| Compound | Symmetry | System | Method | Isomer shift range δ_max − δ_min over the ⁹⁹Ru sites [mm/s] | Nuclear quadrupole coupling of Ru-99 [mm/s] |
|---|---|---|---|---|---|
| Ru27La8CaSi17C | Amm2 | element: Ru | r²SCAN | 0.18 | 0.67 |